Computed values

hydroxylated rutile SnO2(110), with 4.7 terminal OH and 4.7 bridging OH per nm², bis(ethylcyclopentadienyl)ruthenium adsorbed on a full inhibitor layer of (dimethylamino)trimethylsilane (bound by SiMe3(NMe2) + H* → SiC3H9* + C2H7N; 2.3 per nm²), 1.29 nm² cell
functional: optB88-vdW//r2SCAN+rVV10
remark: not checked against measurements; sensitive to the slab's thickness
ΔE_ads for the molecularly adsorbed state (negative = stable): -0.69 eV

amorphous TiO2 with 4.1 OH per nm², carrying the product of Ru(acac)2(CO)2 → Ru(acac)2(CO)* + CO, H2 adsorbed, 1.46 nm² cell
functional: rev-vdW-DF2//r2SCAN+rVV10
remark: not checked against measurements; one patch of a glass that a learned potential made
ΔE_ads for the molecularly adsorbed state (negative = stable): -0.08 eV

amorphous WO3 with 4.1 OH per nm² (a model of tungsten's native oxide), carrying the product of O-H* + Mo(NMe2)4 → O-Mo(NMe2)3* + HNMe2, H2 adsorbed, 1.46 nm² cell
functional: HSE06-D3(BJ)//r2SCAN+rVV10
remark: not checked against measurements; one patch of a glass that a learned potential made; the precursor's own reaction is doubtful
ΔE_ads for the molecularly adsorbed state (negative = stable): -0.10 eV

a-SiO2 (4.1 OH/nm²), HfCl4 adsorbed on a full inhibitor layer of (dimethylamino)dimethyl(octyl)silane (bound by SiMe2(nOct)(NMe2) + H* → SiC10H23* + C2H7N; 2.8 per nm²), less one molecule per cell,, 1.45 nm² cell
functional: r2SCAN+rVV10
remark: not checked against measurements; one patch of a glass that a learned potential made; the reference layer relaxed to a lower form; the slab has a lower form
ΔE_ads for the molecularly adsorbed state (negative = stable): -0.96 eV

amorphous MoO3 slab with a surface OH density of 4.1 per nm², modeling the native oxide on molybdenum, tricarbonyl(trimethylenemethane)ruthenium adsorbed on a full inhibitor layer of butanethiol (bound by BuSH + OH* → C4H9S* + H2O; 4.1 per nm²), less one molecule per cell,, 1.46 nm² cell
functional: optB88-vdW//r2SCAN+rVV10
remark: not checked against measurements; one patch of a glass that a learned potential made
ΔE_ads for the molecularly adsorbed state (negative = stable): -1.06 eV

a-Ta2O5 (4.7 OH/nm²), MoO2Cl2 adsorbed on a full inhibitor layer of acetylacetone (enol) (bound by Hacac + OH* → C5H7O2* + H2O; 3.1 per nm²), 1.27 nm² cell
functional: HSE06-D3(BJ)//r2SCAN+rVV10
remark: not checked against measurements; one patch of a glass that a learned potential made; the adsorbed precursor has a lower state, perhaps behind a barrier; the slab has a lower form
ΔE_ads for the molecularly adsorbed state (negative = stable): -1.13 eV

Ru (0001), bare, bis(diethylamino)silane adsorbed on a full inhibitor layer of butanethiol (bound by BuSH → C4H9S* + ½ H2; 5.7 per nm²), less one molecule per cell,, 1.57 nm² cell
functional: r2SCAN+rVV10
remark: not checked against measurements
ΔE_ads for the molecularly adsorbed state (negative = stable): -0.63 eV

Cu (111), bare, (1-ethyl-1,4-cyclohexadiene)(ethylbenzene)ruthenium adsorbed on a full inhibitor layer of butanethiol (bound by BuSH → C4H9S* + ½ H2; 6.1 per nm²), 1.48 nm² cell
functional: r2SCAN+rVV10
remark: not checked against measurements
ΔE_ads for the molecularly adsorbed state (negative = stable): -0.58 eV

amorphous HfO2 with 6.7 F per nm², MoCl5 adsorbed on a full inhibitor layer of (dimethylamino)trimethylsilane (bound by SiMe3(NMe2) + F* → C2H6N* + SiC3H9F; 2.5 per nm²), less one molecule per cell,, 1.19 nm² cell
functional: HSE06-D3(BJ)//r2SCAN+rVV10
remark: not checked against measurements; one patch of a glass that a learned potential made; the slab has a lower form
ΔE_ads for the molecularly adsorbed state (negative = stable): -1.97 eV

bare Pt(111), H2O adsorbed on a full inhibitor layer of pyridine (bound by pyridine → C5H4N* + ½ H2; 4.2 per nm²), 1.67 nm² cell
functional: rev-vdW-DF2//r2SCAN+rVV10
remark: r2SCAN+rVV10 missed its lab check on layers' densities and losses
ΔE_ads for the molecularly adsorbed state (negative = stable): -0.25 eV

W (110), bare, HfCl4 adsorbed on a full inhibitor layer of imidazole (bound by imidazole → C3H3N2* + ½ H2; 6.1 per nm²), less one molecule per cell,, 1.48 nm² cell
functional: r2SCAN+rVV10
remark: not checked against measurements; the inhibitors move aside, over an unknown barrier
ΔE_ads for the molecularly adsorbed state (negative = stable): -1.46 eV

clean amorphous Al2O3, bis(cyclopentadienyl)ruthenium adsorbed, 1.11 nm² cell
functional: rev-vdW-DF2//r2SCAN+rVV10
remark: this method missed its lab check on desorption; includes a rearrangement of the surface; one patch of a glass that a learned potential made
ΔE_ads for the molecularly adsorbed state (negative = stable): -1.17 eV

hydroxylated m-ZrO2(-111) slab carrying 4.5 bridging OH per nm², tetrakis(dimethylamido)zirconium adsorbed on a full inhibitor layer of aniline (bound by aniline + OH* → C6H6N* + H2O; 2.3 per nm²), 1.33 nm² cell
functional: HSE06-D3(BJ)//r2SCAN+rVV10
remark: not checked against measurements
ΔE_ads for the molecularly adsorbed state (negative = stable): -1.13 eV

pristine TiN(100), bis(ethylcyclopentadienyl)ruthenium adsorbed on a full inhibitor layer of imidazole (bound by imidazole → C3H3N2* + ½ H2; 3.9 per nm²), 1.78 nm² cell
functional: rev-vdW-DF2//r2SCAN+rVV10
remark: not checked against measurements
ΔE_ads for the molecularly adsorbed state (negative = stable): -0.82 eV

a-InGaZnO4 (6.9 OH/nm²), MoF6 adsorbed, 1.16 nm² cell
functional: HSE06-D3(BJ)//r2SCAN+rVV10
remark: not checked against measurements; a lower, reacted state exists; includes a rearrangement of the surface; one patch of a glass that a learned potential made; the slab has a lower form
ΔE_ads for the molecularly adsorbed state (negative = stable): -2.18 eV

NH2/NH-terminated amorphous Si3N4 (4.3 NH2/nm², 4.3 NH/nm²), Si(NCO)4 adsorbed, 1.16 nm² cell
functional: optB88-vdW//r2SCAN+rVV10
remark: not checked against measurements; one patch of a glass that a learned potential made; the slab has a lower form
ΔE_ads for the molecularly adsorbed state (negative = stable): -1.07 eV

bare cubic TaN(100), distorted, pentakis(dimethylamido)tantalum adsorbed on a full inhibitor layer of aniline (bound by aniline → C6H6N* + ½ H2; 3.9 per nm²), less one molecule per cell,, 1.54 nm² cell
functional: r2SCAN+rVV10
remark: not checked against measurements; its electronic state is in doubt; the ideal slab's distortion is peculiar to this cell
ΔE_ads for the molecularly adsorbed state (negative = stable): -1.10 eV

OH-covered wurtzite CoO(0001) (5.7 bridging OH/nm²) as a model for the native oxide on Co, H2O adsorbed on a full inhibitor layer of ethanol (bound by EtOH + OH* → C2H5O* + H2O; 5.7 per nm²), 1.40 nm² cell
functional: HSE06-D3(BJ)//r2SCAN+rVV10
remark: r2SCAN+rVV10 missed its lab check on layers' densities and losses; includes a rearrangement of the surface; the reference surface relaxed to a lower form
ΔE_ads for the molecularly adsorbed state (negative = stable): -0.78 eV

2×1-reconstructed Si(100) with both atoms of each dimer terminated by one Cl apiece, Si3H8 adsorbed, 1.18 nm² cell
functional: r2SCAN+rVV10
remark: not checked against measurements
ΔE_ads for the molecularly adsorbed state (negative = stable): -0.31 eV

Rh (111), bare, MoO2Cl2 adsorbed on a full inhibitor layer of aniline (bound by aniline → C6H6N* + ½ H2; 3.0 per nm²), less one molecule per cell,, 0.99 nm² cell
functional: optB88-vdW//r2SCAN+rVV10
remark: not checked against measurements; its electronic state is in doubt; r2SCAN+rVV10's magnetism here may be an artefact
ΔE_ads for the molecularly adsorbed state (negative = stable): -2.33 eV

clean CoSi2(111) terminated by a Si-Co-Si trilayer, MoF6 adsorbed, 1.10 nm² cell
functional: rev-vdW-DF2//r2SCAN+rVV10
remark: not checked against measurements; includes a rearrangement of the surface; the adsorbed molecule has a nearly broken bond
ΔE_ads for the molecularly adsorbed state (negative = stable): -1.53 eV

Mo (110), bare, Mo(CO)6 adsorbed on a full inhibitor layer of acetic acid (bound by AcOH → C2H3O* + O* + ½ H2; 3.9 per nm²), 1.54 nm² cell
functional: optB88-vdW//r2SCAN+rVV10
remark: not checked against measurements
ΔE_ads for the molecularly adsorbed state (negative = stable): -0.69 eV

bare Co(0001), trichloro(cyclopentadienyl)hafnium adsorbed, 0.84 nm² cell
functional: rev-vdW-DF2//r2SCAN+rVV10
remark: this method missed its lab check on desorption
ΔE_ads for the molecularly adsorbed state (negative = stable): -1.74 eV

hydroxylated wurtzite ZnO(0001) (5.6 bridging OH/nm²), MoCl5 adsorbed on a full inhibitor layer of (dimethylamino)trimethylsilane (bound by SiMe3(NMe2) + H* → SiC3H9* + C2H7N; 2.8 per nm²), less one molecule per cell,, 1.44 nm² cell
functional: optB88-vdW//r2SCAN+rVV10
remark: not checked against measurements; includes a rearrangement of the surface; the polar slab has an unscreened field
ΔE_ads for the molecularly adsorbed state (negative = stable): -3.84 eV